{"formula": "TlGdSe2", "sg": "No. 166", "xc": "DFT-HSE06", "calculated minimum vertical gap between the valence and conduction bands [eV]": 1.88, "calculated band gap with SOC [eV]": 1.81}
{"formula": "Ba7Ca8Cu(O2)16", "sg": "No. 1", "xc": "PBE0", "calculated minimum vertical gap between the valence and conduction bands [eV]": 3.92, "crystallographic density Dx [g/cm^3]": 4.40, "signed distance to the hull of all other phases (positive above) [meV atom⁻¹]": 76}
{"formula": "SrCa3Se4", "sg": "No. 164", "xc": "DFT-HSE06", "calculated minimum vertical gap between the valence and conduction bands [eV]": 3.44, "calculated band gap with SOC [eV]": 3.02}
{"formula": "KGaO2", "sg": "Pbca", "xc": "DFT-HSE06", "calculated minimum vertical gap between the valence and conduction bands [eV]": 4.94, "crystallographic density Dx [g/cm^3]": 3.83, "signed distance to the hull of all other phases (positive above) [meV atom⁻¹]": -132, "lab value": "density 3.78 g/cm³"}
{"formula": "YAgO2", "sg": "No. 166", "xc": "DFT-HSE06", "calculated minimum vertical gap between the valence and conduction bands [eV]": 4.36, "calculated band gap with SOC [eV]": 3.80}
{"formula": "CuPt-ordered Ga2AsP", "xc": "DFT-HSE06", "calculated minimum vertical gap between the valence and conduction bands [eV]": 1.86, "calculated band gap with SOC [eV]": 1.76, "lab value": "GaP0.5As0.5 (alloy, F-43m): smallest direct gap 2.04 eV (polycrystal, 1e+17 carriers per cm³, 300 K, electroreflectance), band gap 2.05 eV"}
{"formula": "Li2ZnGeSe2S2", "sg": "No. 7", "xc": "DFT-HSE06", "calculated minimum vertical gap between the valence and conduction bands [eV]": 3.48, "calculated band gap with SOC [eV]": 3.24}
{"formula": "Cu2Se3", "sg": "No. 5", "xc": "DFT-HSE06", "calculated minimum vertical gap between the valence and conduction bands [eV]": 1.16, "calculated band gap with SOC [eV]": 0.45}
{"formula": "Ba2(BO3)I", "sg": "No. 164", "xc": "DFT-HSE06", "calculated minimum vertical gap between the valence and conduction bands [eV]": 5.27}
{"formula": "Cs4SnSe4", "sg": "No. 218", "case": "non-spin-polarized", "xc": "DFT-r2SCAN", "calculated minimum vertical gap between the valence and conduction bands [eV]": 2.42}
{"formula": "NaLiMgTe2", "sg": "No. 156", "xc": "optB86b-vdW", "calculated minimum vertical gap between the valence and conduction bands [eV]": 1.93}
{"formula": "Lu2Ge2O7", "sg": "No. 12", "xc": "DFT-HSE06", "calculated minimum vertical gap between the valence and conduction bands [eV]": 5.75}